| formula | case | functional | remark | Ea,rev (from separately adsorbed products) [eV] | transition-state energy relative to the gas-phase reactant [eV] |
|---|---|---|---|---|---|
| reaction H2* → 2 H* on Ir(211) precovered with 2.2 MeCp per nm² | A = 1.82 nm² | optB88-vdW//rev-vdW-DF2 | the same calculation in rev-vdW-DF2 missed its lab check on clean surfaces' barriers; the barrier may be too high, as the path starts above the reactants' lowest state; the saddle is mainly another motion than the bond's breaking | 1.48 | 0.26 |